DFT results

GeSb2S2Te2 (space group Cm) (at 1 GPa) was studied in DFT (PBEsol), where its cell volume per atom equals 27.0 Å³/atom.